Simulation summary

| formula | space group | case | method | remark | result |
|---|---|---|---|---|---|
| gaseous MoCpH⁻ | - | sextet, anion of: (cyclopentadienyl)hydridomolybdenum | B2GP-PLYP-D3(BJ)//ωB97X-D3(BJ) | - | ΔE_el(S = 5/2 → S = 1/2) 0.07 eV; electronic energy of the quartet relative to the sextet 0.29 eV |
| amorphous indium gallium zinc oxide with an atomic ratio of In:Ga:Zn = 3:2:1 | - | In atom (bonded to 5 O; 2.54 Å from the defect) at interstitial H (charge -1; as a hydroxyl; nearest metals Zn at 2.3 Å, In at 2.5 Å, Ga at 2.6 Å, In at 2.8 Å and In at 3.4 Å) | r2SCAN meta-GGA | such values missed their lab check, which had only other elements; a learned potential made the glass; it may ionize in a larger cell; metals trap two of the electrons, and in HSE06 such forms are almost never as stable as charge +1 | C_Q (e²qQ/h) of ¹¹⁵In -135 MHz; η (EFG) 0.56 |
| tungstenite (tungsten(IV) sulfide) | P63/mmc | Al dopant on a W site, dopant-favourable growth limit, (Δμ_Al, Δμ_W) = (-3.15, -2.74) eV with respect to the elements | r2SCAN+rVV10 with HSE06 band edges | the defect may not keep this charge in a larger cell; not checked against measurements | formation energy (charge +1, Fermi level at VBM) 3.74 eV |
| gas-phase ligand-exchange reaction ReCl5 + AlH3 → ReHCl4 + AlH2Cl | - | - | CCSD(T)//ωB97X-D3(BJ) | not checked against measurements; strong spin-orbit coupling is left out | enthalpy change from reactants to products at 298 K -104.0 kJ/mol |